Computed values

Ga8P5As3 (Pm) by DFT (LDA) → calculated lowest direct bandgap 0.762 eV
Al2Ti5C3 MAX phase by DFT-PBEsol → mean density of states in a window of roughly ±0.2 eV centred on E_F 0.333 states/eV per atom